Rb3AuC4N4 (No. 161); r²SCAN; average high-frequency dielectric constant: 2.531; mean long-wavelength refractive index: 1.591; Δn (ne − no): -0.009